At the r²SCAN ΔSCF on r²SCAN+rVV10 geometries level, a Cl atom (in C2H6ClSi; bonded to Si, and to Hf of the surface) of reacted SiMe2Cl2 (split into C2H6ClSi (on Hf and O) and Cl (on Hf)) on clean monoclinic HfO2(-111) slab (surface coverage 0.76 nm⁻²) (remark: its lab check passed, but had no case like this; other products may be lower) shows a Cl 2p3/2 binding energy (referenced to the vacuum level of the adsorbate-free surface, calibrated to one measured line) of 205.26 eV.
According to PBEsol ΔSCF on HSE06 geometries, an added Cl atom (bonded to 1 Si at 2.00 Å; 4.9 Å into the amorphous SiO2 from the interface) at a Si dangling bond (backed by three O) with added Cl (charge 0; 4.6 Å into the amorphous SiO2 from the interface) in a stack of SiO2/strained-Si0.75Ge0.25(110) (in-plane lattice constant of Si) (remark: atoms' shifts narrowly missed their lab check; one small model of the interface) has a Cl 2p3/2 core-level energy below the Si0.75Ge0.25 valence band maximum, with one-point calibration to experiment of 199.82 eV.